DFT results

Q: What does r²SCAN give for Hf$_{2}$ZrPd$_{4}$Ge$_{2}$Si$_{2}$ (space group No. 71) (in the Hf$_{2}$ZrNi$_{4}$Ge$_{2}$Si$_{2}$ lattice)?
A: The Debye temperature (elastic) is 462.4 K.

Task: estimate the MACE-MPA-0 (machine-learned potential) result for Ga2AlAs3 (space group Cmc21) (Cmc21 order with 33% unlike pairs).
Answer: Debye temperature (elastic) 309.9 K

Task: estimate the GGA-PBEsol result for PbCuSeF (space group No. 129).
Answer: Debye temperature (elastic) 204.5 K

Task: estimate the r²SCAN result for Ga$_{2}$PAs (space group No. 166).
Answer: Debye temperature (elastic) 387.6 K

Q: What does GGA-PBEsol give for CsNa2Cl3 (space group P-3m1)?
A: The Debye temperature (elastic) is 214.2 K.

Q: What does GGA-PBEsol give for In$_{3}$PAs$_{2}$ (space group No. 6) (44% unlike-species pairs, Pm ordering)?
A: The Debye temperature (elastic) is 248.6 K.

Q: What does HSE give for In$_{2}$BiSe (space group No. 123)?
A: The Debye temperature (elastic) is 202.2 K.

Task: estimate the DFT-LDA result for Ca3STe2 (space group P-3m1).
Answer: Debye temperature (elastic) 310.1 K

Q: What does GGA-PBEsol give for HfZr4In (space group Cmmm)?
A: The Debye temperature (elastic) is 249.5 K.

Q: What does HISS give for TiPt2Al (space group P4/mmm)?
A: The Debye temperature (elastic) is 374.4 K.

Q: What does r²SCAN give for Mg$_{2}$SnSe$_{4}$ (space group No. 121)?
A: The Debye temperature (elastic) is 195.0 K.

Q: What does GGA-PBEsol give for SrRh$_{2}$SiGe (space group No. 129)?
A: The Debye temperature (elastic) is 323.7 K.